Simulation summary

When a-Ge31Te55.2Se13.8 is calculated with a learned potential, the average number of nearest neighbors per atom is 2.705.